First-principles data

GGA-PBEsol predicts that CGe2Si7 [#160] (remark: without LO-TO splitting) has a highest-frequency Γ mode without LO–TO splitting of 734 cm^-1.
HSE gives Al2AsCuS2 [#119] (remark: without LO-TO splitting) a highest-frequency Γ mode without LO–TO splitting of 461 cm^-1.
PET-OMat-S (machine-learned potential) predicts that AlGa2La3Si3Sr3 [#5] (remark: without LO-TO splitting) has a highest-frequency Γ mode without LO–TO splitting of 311 cm^-1.
PET-OMat-S (machine-learned potential) predicts that NbTaMo4 [Cmmm] (+3% shear strain between [100] and [001]) (remark: without LO-TO splitting) has a highest-frequency Γ mode without LO–TO splitting of 258 cm^-1.
MEAM (force field) gives CoPd5 [P-62m] (+2.25% biaxial strain in the (10-10) plane, other dimensions held) (remark: without LO-TO splitting) a highest-frequency Γ mode without LO–TO splitting of 208 cm^-1.
r²SCAN predicts that CoGe4Mn2NiY2 [#21] (remark: without LO-TO splitting) has a highest-frequency Γ mode without LO–TO splitting of 284 cm^-1.
r²SCAN gives Al2AsGa2N5 [#160] (remark: without LO-TO splitting) a highest-frequency Γ mode without LO–TO splitting of 717 cm^-1.
r²SCAN+D4 predicts that AsCdNaO4 [#82] (with the lattice vectors of NaZnAsO4) (remark: without LO-TO splitting) has a highest-frequency Γ mode without LO–TO splitting of 820 cm^-1.
SevenNet-0 (machine-learned potential) predicts that Nb3Ta2Zr [#123] (remark: without LO-TO splitting) has a highest-frequency Γ mode without LO–TO splitting of 145 cm^-1.
PET-OMat-S (machine-learned potential) gives Al3BP3Sb [#25] (remark: without LO-TO splitting) a highest-frequency Γ mode without LO–TO splitting of 597 cm^-1.
GGA-PBEsol predicts that Au6GaHf [#123] (remark: without LO-TO splitting) has a highest-frequency Γ mode without LO–TO splitting of 136 cm^-1.
PET-OMat-S (machine-learned potential) predicts that In2S2Te [#71] (remark: without LO-TO splitting) has a highest-frequency Γ mode without LO–TO splitting of 267 cm^-1.
PET-OMat-S (machine-learned potential) gives BIn2LaRh2 [#123] (remark: without LO-TO splitting) a highest-frequency Γ mode without LO–TO splitting of 413 cm^-1.
GGA-PBEsol gives Ag2GeHgTe4 [#121] (+1% biaxial strain parallel to (100)) (remark: without LO-TO splitting) a highest-frequency Γ mode without LO–TO splitting of 214 cm^-1.
SevenNet-l3i5 (machine-learned potential) gives Nb3WO8 [Pm-3m] (+0.8% uniaxial strain along [111]) (remark: without LO-TO splitting) a highest-frequency Γ mode without LO–TO splitting of 559 cm^-1.
GGA-PBEsol predicts that MgIrZn2 [I4/mmm] (remark: without LO-TO splitting) has a highest-frequency Γ mode without LO–TO splitting of 305 cm^-1.